Calculated properties

crystal & symmetry & system & method & result \\
\hline
ZnYPS & R-3m & - & PBE0 & calculated bandgap energy 2.54 eV \\
In3Y4BN8 & P3m1 & at 2.5 GPa & PBE0 & calculated minimum direct band gap 1.841 eV \\
Ge5Te7 & C2/m & - & DFT-r2SCAN & mean first-shell distance at the Te site 2.864 Å \\
Al2Ga3As5 & I-4m2 & +3% axial strain in the [100] direction & PET-MAD-S 1.6 (machine-learned potential) & cell volume per atom 23.2 Å3/atom \\